## W5As4 (tungsten arsenide) [#87], (1 1 0)-oriented surface, film 13.6 angstroms in thickness
DFT-PBEsol results
D(E) averaged from about 0.2 eV below to about 0.2 eV above EF: 0.573 states/eV per atom

## WMoIrAg intermetallic, (001) surface slab, thickness ≈ 10 Å, indices referred to the ordered cell, Nb substituted for the outermost Mo
TM results
D(E) averaged from about 0.2 eV below to about 0.2 eV above EF: 0.725 states/eV per atom

## Zr2AuZn [P4/mmm], (110) surface, 6.6 Å film
r2SCAN+SOC results
D(E) averaged from about 0.2 eV below to about 0.2 eV above EF: 1.075 states/eV per atom

## Ti4GeC2Bi [P-6m2]
DFT-PBEsol results
D(E) averaged from about 0.2 eV below to about 0.2 eV above EF: 0.570 states/eV per atom
Voigt–Reuss–Hill shear modulus: 81.30 GPa
Hill-averaged Young's modulus: 204.3 GPa
elastic stiffness constant C11: 263.1 GPa
elastic stiffness constant C12: 107.7 GPa
elastic stiffness constant C13: 74.03 GPa

## Ti3Pt5 intermetallic [#123], (1 1 0)-oriented surface, film 11.7 angstroms in thickness
optPBE-vdW results
D(E) averaged from about 0.2 eV below to about 0.2 eV above EF: 0.697 states/eV per atom

## BaGeAs, (11-20) surface slab, with a thickness of about 9 Å
DFT-PBEsol results
D(E) averaged from about 0.2 eV below to about 0.2 eV above EF: 0.373 states/eV per atom

## Au3Cu intermetallic [#166], (11-20)-oriented surface, film 5.7 angstroms in thickness
DFT-HSE06 results
remark: doubtful
D(E) averaged from about 0.2 eV below to about 0.2 eV above EF: 0.234 states/eV per atom

## CaZnSn [P63mc], (10-10) surface, 16.0 Å film
v2-sregTM results
D(E) averaged from about 0.2 eV below to about 0.2 eV above EF: 0.371 states/eV per atom

## LaNi2In intermetallic [#166]
DFT-PBEsol results
D(E) averaged from about 0.2 eV below to about 0.2 eV above EF: 0.741 states/eV per atom
average band velocity magnitude at EF: 3.902 10⁵ m/s

## Nb5Ru6Pd [Immm], (001) surface, 19.1 Å film
DFT-r2SCAN results
D(E) averaged from about 0.2 eV below to about 0.2 eV above EF: 0.647 states/eV per atom

## MnCo4 intermetallic [#87], (1 1 0)-oriented surface, film 11.6 angstroms in thickness
r2SCAN+rVV10 results
D(E) averaged from about 0.2 eV below to about 0.2 eV above EF: 0.727 states/eV per atom
spin polarization near EF: -58.73 %
largest atomic spin magnetic moment: 3.539 μ_B

## PdAu3In3Sn3 intermetallic [#156], (11-20)-oriented surface, film 6.7 angstroms in thickness
DFT-r2SCAN results
D(E) averaged from about 0.2 eV below to about 0.2 eV above EF: 0.489 states/eV per atom